formula & symmetry & experiment & functional & remark & ΔH$_{f}$ [eV per atom] \\
\hline
GaHf$_{2}$Zn & Fm$\bar{3}$m, cubic & - & LDA & - & -0.29 \\
Pb$_{3}$SeSnTe$_{3}$ & P4/mmm, tetragonal & - & GAM & - & -0.30 \\
Cu$_{4}$S$_{3}$Se$_{5}$Si$_{2}$Zn$_{2}$ & P1, triclinic & - & PET-OMat-S (machine-learned potential) & - & -0.46 \\
TeV$_{3}$ & Pm$\bar{3}$n, cubic & - & PBEsol & - & -0.21 \\
CrSi2 & P4/mmm & CrSi2 (P6222): formation enthalpy = -80 kJ/mol, or -0.276 eV/atom (298 K) & OFR2 & not the ground state & -0.12 \\
AsGa$_{4}$P$_{2}$Sb & I$\bar{4}$, tetragonal & - & PBEsol+D3(BJ) & - & -0.24 \\
Al$_{4}$NiSi & P4/mmm, tetragonal & - & LDA & - & -0.27 \\
BaAuZn2Sn & I4mm & - & SevenNet-l3i5 (machine-learned potential) & - & -0.47 \\